Simulation summary

compound	symmetry	system	functional	remark	result
monoclinic gallium sesquioxide	-	substitutional Se on the O site (Se_O), charge +1, spin 1/2, on the O site with 3 Ga at a mean 1.91 Å, about C1 symmetry, nucleus: Ga with 3 O at 1.81 to 1.83 Å and 1 Se at 2.32 Å, 2.32 Å from the atom with the most spin	r²SCAN on HSE06 geometries	this charge is never the stable one; the isotropic part lacks core polarization; in a test radical the isotropic part was over 25% off the all-electron value	isotropic ⁶⁹Ga hyperfine coupling a -41.8 MHz; axial ⁶⁹Ga hyperfine coupling b (A∥ = a + 2b) -1.62 MHz
a single Cl adatom on Au(100)	-	-	r²SCAN+rVV10	-	distance to the nearest Au atom (at its lowest site) 2.49 Å; height above the clean surface's outermost atom (at its lowest site) 1.95 Å; Bader charge (at its lowest site) -0.43 e; magnitude of its Hirshfeld spin moment (at its lowest site) 0.00 μB
β-phase Si₃N₄(0001) at coverages of 6.0 NH₂ nm⁻² and 6.0 NH nm⁻²	-	reaction N-Si(SiCl3)(NH2)2* + NH3 → N-Si(NH2)3* + SiHCl3 (co-reactant's ligand exchange; following N-H* + Si2Cl6 → N-Si(SiCl3)Cl2* + HCl and then N-Si(SiCl3)Cl2* + NH3 → N-Si(SiCl3)Cl(NH2)* + HCl and then N-Si(SiCl3)Cl(NH2)* + NH3 → N-Si(SiCl3)(NH2)2* + HCl; the grafted Si is bonded to one NH of the surface; SiCl3 = trichlorosilyl), A_cell = 1.50 nm²	r²SCAN+rVV10	-	highest occupied level of the slab (before the step, relative to vacuum) -4.96 eV; lowest unoccupied level of the slab (before the step, relative to vacuum) -1.11 eV; highest occupied level of the slab (after the step, with any gaseous product gone, relative to vacuum) -4.38 eV; lowest unoccupied level of the slab (after the step, with any gaseous product gone, relative to vacuum) -0.70 eV
monoclinic HfO2	P21/c	interstitial Fe, in its lowest form at each charge	r2SCAN meta-GGA	not checked against measurements	transition level above valence band (+3/+2) 1.49 eV; pressure coefficient of the transition level's height above the valence band (+3/+2) -3 meV/GPa; pressure coefficient of the transition level's depth below the conduction band (+3/+2) 8 meV/GPa
α-cristobalite SiO2(101) with 4.9 single silanols per nm²	-	surface O atom (bonded to Si, and to Ga of the adsorbate; 0.4 Å below the adsorbate-free surface's top heavy atom) beside the adsorbed product of the step O-GaCl2* + Sb(SiMe3)3 → O-GaCl(Sb(SiMe3)2)* + SiMe3Cl (earlier: GaCl3 monomer binds at O-H and loses Cl as HCl), coverage 0.61 per nm²	PBEsol ΔSCF on r²SCAN+rVV10 geometries	its lab check passed, but had no case like this; the product may have lower forms; less sure, as electrons probably drifted into a level that the hole pulls down	core-level O 1s binding energy (from the vacuum level of the adsorbate-free surface, calibrated to one measured line) 536.48 eV; core-level O 1s binding-energy shift (relative to the substrate's own line) -1.46 eV
(2×1)-reconstructed Si₀.₅Ge₀.₅(100) surface with one H bonded to each dimer atom and 1.6 HCl per nm² added afterward	-	recoil ejection of H from the surface, outward normal impulse on the hydrogen atom, bound to 1 surface germanium atom and recessed 0.49 Å from the highest atom, recoil energy 3.315 eV, one trajectory in a 1.22 nm² cell at 0 K	r²SCAN molecular dynamics	-	magnetic moment within the H's atomic spheres (at 2.26 fs) 0.00 μB; magnetic moment within the H's atomic spheres (at 5.29 fs) 0.00 μB; magnetic moment within the H's atomic spheres (at 9.86 fs) 0.33 μB; magnetic moment within the H's atomic spheres (at 16.39 fs) 0.36 μB
perovskite BaTiO3 with 1 La for Ba and 1 Al for Ti in 8 formula units	-	one quasi-random cell, stress-free, space group R3m, pseudocubic axes a ≤ b ≤ c, single domain at 0 K and fixed strain	DFT-LDA	the same calculation in r2SCAN+rVV10 missed its lab check; the cell is polar, so this may be a frozen ferroelectric's response	mean static permittivity 196; static permittivity along a 196; static permittivity along b 196; static permittivity along c 196
carbon (C)	Fd-3m	Au on a lattice site (Au_C), charge +1, spin 1, about C3v symmetry, nucleus: Au with 7 C at 1.90 to 2.52 Å, part of the defect and with the most spin	DD-PBE0 on HSE06 geometries	-	net spin on the atom (in its Voronoi cell) 0.377 electrons
elementary step CH₃CHCH₂* → CH₃CCH₂* + H* on the Al/Cu-terminated η2-CuAl(001) surface, with cell axes ordered b < c < a	-	-	harmonic transition-state theory on optB88-vdW//rev-vdW-DF2	the same calculation in rev-vdW-DF2 missed its lab check on barriers	log10 of the forward rate constant in s⁻¹ (200 °C) 1.7; log10 of the forward rate constant in s⁻¹ (300 °C) 3.8; log10 of the forward rate constant in s⁻¹ (400 °C) 5.2; log10 of the backward rate constant in s⁻¹ (300 °C, per site at unit coverages) 8.0; log10 of the reaction probability per collision from the gas (300 °C) -2.0
added bromine atom in amorphous WSi₂	-	one simulation cell, preferred (lowest-energy) site, with W at 2.50 Å, W at 2.57 Å and Si at 2.77 Å, ZPE neglected	PBEsol on rescaled r²SCAN geometries	not checked against measurements; the glass itself settled at a site, which makes this unsure; a site's energy may be too low, if the glass itself settled; a most stable site has a host atom moved to another place, and a lower one may have been missed; a learned potential made the glass	solution energy at the most stable site (per atom, from Br2 gas) 1.52 eV
2H-tungsten(IV) sulfide	-	substitutional Cl on the S site next to interstitial H (Cl_S–Hᵢ), 2H polytype, at the measured lattice, charge 0, Cs symmetry, local vibrational mode: the highest of 6, mainly a stretch of W-H	r2SCAN meta-GGA	-	isotope shift of the harmonic wavenumber (D in place of the defect's H) -679.8 cm-1; harmonic H/D wavenumber ratio (D in place of the defect's H) 1.410
niobium disilicide (NbSi₂)	P6₂22	substitutional Be on the Si site (Be_Si), chemical-potential range limited by precipitation of the pure elements or by vacancies forming spontaneously, without other compounds as competing phases	PBEsol on r²SCAN geometries	not checked against measurements	solution energy (Nb-rich, Be from bulk Be) -0.01 eV; solution energy (Si-rich, Be from bulk Be) 0.97 eV
H_i near the SiO₂/Al₀.₂₅Ga₀.₇₅N interface, both polar faces of Al₀.₂₅Ga₀.₇₅N	-	1.5 Å inside a-SiO₂, from interface 1, the metal face (0001) of Al₀.₂₅Ga₀.₇₅N against SiO₂, bonded to 1 N in the +1 charge state and to 1 Al in the -1 state	TASK	one site in one model; shallow levels aren't counted; its depth differs with its charge	stable charge with the Fermi level at the VBM of Al0.25Ga0.75N 1 e; stable charge with the Fermi level at the CBM of Al0.25Ga0.75N -1 e
C on O's site with added H near the interface of amorphous SiO2 on amorphous InGaZnO4 (model 2)	-	1.7 Å into the amorphous SiO2 from interface 1	r2SCAN meta-GGA	one site in one model; shallow levels aren't counted; the passivant doesn't stay bonded at the defect; a nearby site is lower; a lower state of another sort isn't counted; includes a wider rearrangement of the stack; a more oxidized form may be more stable	stable charge with the Fermi level at the VBM of amorphous InGaZnO4 5 e
zinc-blende cadmium(II) telluride	F-43m	substitutional Pb on the Cd site (Pb_Cd), overall spin moment 1 μB when the defect charge is +1, 0 μB when it is 0	HSE06 hybrid DFT	such values missed their lab check	emission width at 0 K (electron capture at charge +1) 0.13 eV; emission width at 0 K (hole capture at charge 0) 0.12 eV
amorphous Ta₂O₅ with 4.7 OH/nm²	-	reaction O-H* + O-Ti(NMe2)3* → (O)2Ti(NMe2)2* + HNMe2 (later ligand exchange; following O-H* + Ti(NMe2)4 → O-Ti(NMe2)3* + HNMe2; the grafted Ti is bonded to two O and one OH of the surface), in-plane supercell area 1.27 nm²	ωB97M-V//r²SCAN+rVV10	not checked against measurements; one patch of a glass that a learned potential made	reaction energy (to the separated products) -0.26 eV; reaction energy (to the adsorbed products, before desorption) -0.50 eV; desorption energy of the gaseous product 0.24 eV